First-principles data

| Crystal | Symmetry | System | Theory | Hole effective mass (harmonic mean over directions) [m_e] | Energy difference ΔE with respect to the unstrained lattice [meV atom⁻¹] | Average in-plane stress (tensile positive) [GPa] |
|---|---|---|---|---|---|---|
| Ga$_8$P$_7$Sb | I$\bar{4}$2m, No. 121 | -1.6% isotropic strain within the (001) plane | r2SCAN | 0.219 | 5.031 | -2.377 |